{"formula": "amorphous In-Ga-O with In:Ga = 1:5", "case": "In atom (bonded to 5 O and 1 H; to 5 O without the defect; 1.88 Å from the defect) at an O vacancy holding one H (charge -1; as H on metal; the missing O was bonded to 1 In and 2 Ga; nearest metals In at 1.9 Å, Ga at 2.0 Å, Ga at 2.8 Å, Ga at 3.5 Å and Ga at 3.6 Å)", "xc": "r2SCAN meta-GGA", "remark": "not checked against measurements; a learned potential made the glass; it may ionize in a larger cell; metals trap two of the electrons, and in HSE06 such forms are almost never as stable as charge +1; without the cell's charged background, about 0.2 eV higher per unit of positive charge; with the core hole its sign may differ", "initial-state ΔBE(In 1s) vs. the In mean in the defect-free film [eV]": 0.23, "In 1s binding energy shift in the initial-state approximation, relative to the same atom without the defect [eV]": 0.35}
{"formula": "amorphous In-Ga-O with In:Ga = 2:1", "case": "In atom (neighbours O at 2.04, 2.15, 2.25, 2.25 and 2.44 Å; H at 1.77 Å; nearest metal Ga at 3.29 Å; 1.77 Å from the defect) at interstitial H (charge -1; as H on metal; nearest metals In at 1.8 Å, Ga at 2.5 Å, Ga at 2.8 Å, Ga at 2.9 Å and Ga at 3.0 Å)", "xc": "r2SCAN meta-GGA", "remark": "not checked against measurements; a learned potential made the glass; usually not the lowest form at this charge; includes a lasting rearrangement of the glass; without the cell's charged background, about 0.2 eV higher per unit of positive charge; with the core hole its sign may differ", "initial-state ΔBE(In 1s) vs. the In mean in the defect-free film [eV]": -0.03, "In 1s binding energy shift in the initial-state approximation, relative to the same atom without the defect [eV]": 0.26}
{"formula": "am-InGaZnO4", "case": "In atom (bonded to 5 O; 3.78 Å from the defect) at an O vacancy with one H 2.6 Å away (charge -1; as H on metal; the missing O was bonded to 1 In, 1 Ga and 1 Zn; the metals nearest to the vacant site are In at 1.5 Å, Ga at 1.6 Å, Ga at 2.6 Å, Ga at 3.5 Å and Ga at 3.6 Å)", "xc": "r2SCAN meta-GGA", "remark": "not checked against measurements; a learned potential made the glass; the structure isn't a minimum in HSE06; metals trap two of the electrons, and in HSE06 such forms are almost never as stable as charge +1; without the cell's charged background, about 0.2 eV higher per unit of positive charge; with the core hole its sign may differ", "initial-state ΔBE(In 1s) vs. the In mean in the defect-free film [eV]": 0.27, "In 1s binding energy shift in the initial-state approximation, relative to the same atom without the defect [eV]": -0.45}
{"formula": "a-InGaZnO (In:Ga:Zn = 5:1:3)", "case": "In atom (bonded to 5 O; 3.52 Å from the defect) at an O vacancy (charge 0; the missing O was bonded to 2 In and 2 Zn; nearest metals Zn at 1.5 Å, In at 1.9 Å, In at 2.0 Å, Zn at 2.9 Å and Zn at 3.5 Å)", "xc": "r2SCAN meta-GGA", "remark": "not checked against measurements; a learned potential made the glass; the structure isn't a minimum in HSE06; with the core hole its sign may differ", "initial-state ΔBE(In 1s) vs. the In mean in the defect-free film [eV]": 0.02, "In 1s binding energy shift in the initial-state approximation, relative to the same atom without the defect [eV]": -0.04}
{"formula": "amorphous In-Ga-O with In:Ga = 3:1", "case": "In atom (bonded to 5 O and 1 H; to 5 O without the defect; 2.31 Å from the defect) at an O vacancy with one H 2.6 Å away (charge -1; as H on metal; the missing O was bonded to 3 In; the metals nearest to the vacant site are In at 1.6 Å, In at 2.2 Å, In at 2.5 Å, In at 2.8 Å and Ga at 3.0 Å)", "xc": "r2SCAN meta-GGA", "remark": "not checked against measurements; a learned potential made the glass; it may ionize in a larger cell; metals trap two of the electrons, and in HSE06 such forms are almost never as stable as charge +1; without the cell's charged background, about 0.2 eV higher per unit of positive charge; with the core hole its sign may differ", "initial-state ΔBE(In 1s) vs. the In mean in the defect-free film [eV]": -0.12, "In 1s binding energy shift in the initial-state approximation, relative to the same atom without the defect [eV]": -0.09}
{"formula": "amorphous In-Ga-Zn oxide (In:Ga:Zn = 5:1:6)", "case": "In atom (bonded to 5 O and 1 H; to 5 O without the defect; 1.86 Å from the defect) at an O vacancy holding two H (charge 0; as two H on metals; the missing O was bonded to 4 Zn; nearest metals Zn at 1.9 Å, Zn at 1.9 Å, Zn at 1.9 Å, Zn at 2.2 Å and Ga at 3.5 Å)", "xc": "r2SCAN meta-GGA", "remark": "not checked against measurements; a learned potential made the glass; with the core hole its sign may differ", "initial-state ΔBE(In 1s) vs. the In mean in the defect-free film [eV]": 0.11, "In 1s binding energy shift in the initial-state approximation, relative to the same atom without the defect [eV]": -0.31}
{"formula": "a-InGaZnO (In:Ga:Zn = 2:1:2)", "case": "In atom (with a share of the trapped electrons; neighbours O at 2.22, 2.26, 2.32 and 2.35 Å; nearest metal Zn at 2.97 Å; 1.72 Å from the defect) at an O vacancy (charge 0; the missing O was bonded to 3 In and 1 Zn; nearest metals In at 1.7 Å, Zn at 1.8 Å, In at 2.1 Å, In at 2.6 Å and Zn at 3.5 Å)", "xc": "r2SCAN meta-GGA", "remark": "not checked against measurements; a learned potential made the glass; with the core hole its sign may differ", "initial-state ΔBE(In 1s) vs. the In mean in the defect-free film [eV]": 0.59, "In 1s binding energy shift in the initial-state approximation, relative to the same atom without the defect [eV]": 0.36}
{"formula": "amorphous In-Zn-O with In:Zn = 5:1", "case": "In atom (neighbours O at 2.07, 2.08, 2.12, 2.19 and 2.28 Å; nearest metal In at 3.18 Å; 2.79 Å from the defect) at interstitial H (charge +1; as a hydroxyl; nearest metals In at 2.4 Å, In at 2.6 Å, Zn at 2.8 Å, In at 2.8 Å and In at 2.8 Å)", "xc": "r2SCAN meta-GGA", "remark": "not checked against measurements; a learned potential made the glass; without the cell's charged background, about 0.2 eV higher per unit of positive charge; with the core hole its sign may differ", "initial-state ΔBE(In 1s) vs. the In mean in the defect-free film [eV]": 0.41, "In 1s binding energy shift in the initial-state approximation, relative to the same atom without the defect [eV]": 0.47}
{"formula": "a-InGaZnO (In:Ga:Zn = 4:1:1)", "case": "In atom (bonded to 5 O and 1 H; to 6 O without the defect; 2.09 Å from the defect) at an O vacancy holding one H (charge +1; as H on metal; the missing O was bonded to 2 In, 1 Ga and 1 Zn; nearest metals Ga at 1.9 Å, In at 2.3 Å, Zn at 2.5 Å, In at 2.7 Å and In at 3.9 Å)", "xc": "r2SCAN meta-GGA", "remark": "not checked against measurements; a learned potential made the glass; without the cell's charged background, about 0.2 eV higher per unit of positive charge; with the core hole its sign may differ", "initial-state ΔBE(In 1s) vs. the In mean in the defect-free film [eV]": 0.81, "In 1s binding energy shift in the initial-state approximation, relative to the same atom without the defect [eV]": 0.38}
{"formula": "a-InGaZnO (In:Ga:Zn = 3:2:1)", "case": "In atom (bonded to 5 O; 3.74 Å from the defect) at an O vacancy holding one H (charge +1; as H on metal; the missing O was bonded to 3 In and 1 Ga; nearest metals In at 2.1 Å, In at 2.3 Å, In at 2.3 Å, Ga at 2.4 Å and Ga at 3.7 Å)", "xc": "r2SCAN meta-GGA", "remark": "not checked against measurements; a learned potential made the glass; without the cell's charged background, about 0.2 eV higher per unit of positive charge; with the core hole its sign may differ", "initial-state ΔBE(In 1s) vs. the In mean in the defect-free film [eV]": -0.13, "In 1s binding energy shift in the initial-state approximation, relative to the same atom without the defect [eV]": -0.02}
{"formula": "amorphous In-Zn oxide (In:Zn = 1:1)", "case": "In atom (neighbours O at 2.07, 2.11, 2.17 and 2.22 Å; H at 1.88 Å; nearest metal Zn at 3.01 Å; 1.88 Å from the defect) at interstitial H (charge -1; as H on metal; nearest metals In at 1.9 Å, Zn at 2.0 Å, In at 2.2 Å, In at 3.0 Å and In at 3.4 Å)", "xc": "r2SCAN meta-GGA", "remark": "not checked against measurements; a learned potential made the glass; usually not the lowest form at this charge; includes a lasting rearrangement of the glass; without the cell's charged background, about 0.2 eV higher per unit of positive charge; with the core hole its sign may differ", "initial-state ΔBE(In 1s) vs. the In mean in the defect-free film [eV]": 0.10, "In 1s binding energy shift in the initial-state approximation, relative to the same atom without the defect [eV]": 0.27}
{"formula": "amorphous In-Ga oxide (In:Ga = 1:2)", "case": "In atom (bonded to 6 O; 3.65 Å from the defect) at interstitial H (charge +1; as a hydroxyl; nearest metals Ga at 2.4 Å, Ga at 2.4 Å, Ga at 3.0 Å, Ga at 3.1 Å and In at 3.4 Å)", "xc": "r2SCAN meta-GGA", "remark": "not checked against measurements; a learned potential made the glass; without the cell's charged background, about 0.2 eV higher per unit of positive charge; with the core hole its sign may differ", "initial-state ΔBE(In 1s) vs. the In mean in the defect-free film [eV]": -0.42, "In 1s binding energy shift in the initial-state approximation, relative to the same atom without the defect [eV]": 0.03}
{"formula": "am-In2O3", "case": "In atom (bonded to 5 O; to 6 O without the defect; 2.48 Å from the defect) at an O vacancy (charge +2; the missing O was bonded to 4 In; nearest metals In at 2.5 Å, In at 2.5 Å, In at 2.5 Å, In at 2.7 Å and In at 3.5 Å)", "xc": "r2SCAN meta-GGA", "remark": "not checked against measurements; a learned potential made the glass; without the cell's charged background, about 0.2 eV higher per unit of positive charge; with the core hole its sign may differ", "initial-state ΔBE(In 1s) vs. the In mean in the defect-free film [eV]": 0.48, "In 1s binding energy shift in the initial-state approximation, relative to the same atom without the defect [eV]": 0.39}
{"formula": "a-InGaZnO (In:Ga:Zn = 2:3:1)", "case": "In atom (neighbours O at 2.07, 2.11, 2.27 and 2.38 Å; H at 1.78 Å; nearest metal Ga at 3.28 Å; 1.65 Å from the defect) at an O vacancy holding one H (charge -1; as H on metal; the missing O was bonded to 2 In and 1 Ga; nearest metals In at 1.6 Å, Ga at 2.4 Å, In at 2.4 Å, Ga at 2.8 Å and Zn at 3.1 Å)", "xc": "r2SCAN meta-GGA", "remark": "not checked against measurements; a learned potential made the glass; metals trap two of the electrons, and in HSE06 such forms are almost never as stable as charge +1; without the cell's charged background, about 0.2 eV higher per unit of positive charge; with the core hole its sign may differ", "initial-state ΔBE(In 1s) vs. the In mean in the defect-free film [eV]": -0.06, "In 1s binding energy shift in the initial-state approximation, relative to the same atom without the defect [eV]": -0.04}
{"formula": "amorphous In-Zn-O with In:Zn = 2:1", "case": "In atom (bonded to 5 O; 3.33 Å from the defect) at an O vacancy (charge +2; the missing O was bonded to 3 In; nearest metals In at 2.0 Å, In at 2.3 Å, Zn at 3.3 Å, In at 3.3 Å and In at 3.6 Å)", "xc": "r2SCAN meta-GGA", "remark": "not checked against measurements; a learned potential made the glass; the structure isn't a minimum in HSE06; includes a lasting rearrangement of the glass; without the cell's charged background, about 0.2 eV higher per unit of positive charge; with the core hole its sign may differ", "initial-state ΔBE(In 1s) vs. the In mean in the defect-free film [eV]": -0.12, "In 1s binding energy shift in the initial-state approximation, relative to the same atom without the defect [eV]": 0.02}
{"formula": "amorphous In-Ga-O with In:Ga = 1:1", "case": "In atom (bonded to 6 O; 3.36 Å from the defect) at interstitial H (charge +1; as a hydroxyl; nearest metals In at 2.6 Å, In at 2.6 Å, In at 3.0 Å, In at 3.4 Å and In at 3.4 Å)", "xc": "r2SCAN meta-GGA", "remark": "not checked against measurements; a learned potential made the glass; without the cell's charged background, about 0.2 eV higher per unit of positive charge; with the core hole its sign may differ", "initial-state ΔBE(In 1s) vs. the In mean in the defect-free film [eV]": 0.21, "In 1s binding energy shift in the initial-state approximation, relative to the same atom without the defect [eV]": 0.00}
{"formula": "a-InGaZnO (In:Ga:Zn = 1:2:1)", "case": "In atom (bonded to 6 O; 3.86 Å from the defect) at an O vacancy (charge 0; the missing O was bonded to 1 In and 2 Zn; nearest metals Zn at 1.6 Å, In at 1.6 Å, Zn at 1.9 Å, Ga at 3.4 Å and Ga at 3.6 Å)", "xc": "r2SCAN meta-GGA", "remark": "not checked against measurements; a learned potential made the glass; with the core hole its sign may differ", "initial-state ΔBE(In 1s) vs. the In mean in the defect-free film [eV]": -0.47, "In 1s binding energy shift in the initial-state approximation, relative to the same atom without the defect [eV]": -0.04}
{"formula": "amorphous In-Ga-Zn oxide (In:Ga:Zn = 3:1:1)", "case": "In atom (bonded to 5 O; 3.84 Å from the defect) at an O vacancy (charge +2; the missing O was bonded to 3 In; nearest metals In at 2.2 Å, In at 2.5 Å, In at 3.1 Å, Ga at 3.5 Å and In at 3.5 Å)", "xc": "r2SCAN meta-GGA", "remark": "not checked against measurements; a learned potential made the glass; without the cell's charged background, about 0.2 eV higher per unit of positive charge; with the core hole its sign may differ", "initial-state ΔBE(In 1s) vs. the In mean in the defect-free film [eV]": 0.22, "In 1s binding energy shift in the initial-state approximation, relative to the same atom without the defect [eV]": 0.20}
{"formula": "amorphous In-Ga-Zn oxide (In:Ga:Zn = 1:3:2)", "case": "In atom (bonded to 5 O; to 6 O without the defect; 3.11 Å from the defect) at interstitial H (charge +1; as a hydroxyl; nearest metals Ga at 2.4 Å, Ga at 2.5 Å, Ga at 2.5 Å, Zn at 2.6 Å and In at 3.1 Å)", "xc": "r2SCAN meta-GGA", "remark": "not checked against measurements; a learned potential made the glass; without the cell's charged background, about 0.2 eV higher per unit of positive charge; with the core hole its sign may differ", "initial-state ΔBE(In 1s) vs. the In mean in the defect-free film [eV]": 0.45, "In 1s binding energy shift in the initial-state approximation, relative to the same atom without the defect [eV]": 0.41}